## Ru4Ir4Co (I4/mmm), neutral Co-on-Ru antisite, 27-atom cell
DFT-PBEsol results
density of electronic states g(E) within roughly 0.4 eV on either side of the Fermi level: 1.024 states/eV per atom

## Mn2FeGe (F-43m), (110) surface, 10.0 Å film
DFT-PBEsol results
remark: doubtful
surface energy σ: 2.65 J/m²

## La$_{4}$Ag$_{3}$AuSi$_{4}$ (Imm2)
r2SCAN+D3(BJ)+SOC results
remark: doubtful: it includes the strain energy of another functional's geometry
E$_{form}$: -0.71 eV atom⁻¹

## Cu$_{2}$GaAlTe$_{4}$ (I$\bar{4}$2m), neutral v$_{Al}$ defect, periodic cell with 32 atoms
DFT-r2SCAN results
average outward displacement of the defect's nearest neighbors: -0.159 Å
greatest distance moved by any host atom: 0.160 Å